Simulation summary

compound; symmetry; system; method; remark; harmonic wavenumber ν̃ [1/cm]
HfO2; Pca21; N on O's site next to Sr on Hf's site, charge +2, at a 3-fold site of O, C1 symmetry, local vibrational mode: the 2nd highest of 2, an asymmetric O-N-O stretch; HSE06 at r2SCAN's lattice; its lab check passed, but had no case like this; 1063